Simulation summary

Crystal  Symmetry  System  Functional  Remark  Result
monoclinic hafnia  P21/c, #14  Zr_Hf–S_O, most stable configuration of each charge state  HSE  the supercell may bias an open shell's anisotropy; not checked against measurements  minimum eigenvalue of the elastic dipole tensor P(q = -1), electron chemical potential at the VBM (positive for a defect that expands the host) 1.1 eV; median eigenvalue of Pij for q = -1 and EF = Ev (positive = lattice expansion) 12.2 eV; maximum principal elastic dipole, charge -1, EF − E_VBM = 0 (positive for expansion) 22.7 eV
4H-silicon carbide  P63mc, #186  C_Si–B_Si, most stable configuration of each charge state  DD-r2SCAN  not checked against measurements  lowest principal elastic dipole moment at charge 0 (positive sign: defect expands the lattice) -23.6 eV; P2 (q = 0), elastic dipole tensor eigenvalue with P1 ≤ P2 ≤ P3 (positive for expansion) -22.3 eV; largest principal value of the elastic dipole tensor in charge state 0 (positive for lattice expansion) -11.7 eV